Computed values

When Pnma Ca2GeO4(010) on P21/m ZrS3(001) is calculated with r2SCAN+rVV10 with HSE06 band edges, the valence band offset of Ca$_{2}$GeO$_{4}$ with respect to ZrS$_{3}$ is -0.01 eV and the conduction band offset of Ca$_{2}$GeO$_{4}$ with respect to ZrS$_{3}$ is 3.48 eV.
We ran r2SCAN+rVV10 with HSE06 band edges on the K$_{2}$SO$_{4}$(100)/AlAs(110) interface and found that its valence band offset of K$_{2}$SO$_{4}$ with respect to AlAs is -2.78 eV and its conduction band offset of K$_{2}$SO$_{4}$ with respect to AlAs is 2.82 eV.